Calculated properties

In2Te (space group #12), (001)-oriented surface, 12.4 Å thick film
functional: DFT (r2SCAN)
electronic density of states near the Fermi level (within about 0.2 eV): 0.211 states/eV per atom

MoAl5 (space group C2/c), Pb substituting for Mo, 1 in 6
functional: vdW-DF3-opt1
electronic density of states near the Fermi level (within about 0.4 eV): 0.376 states/eV per atom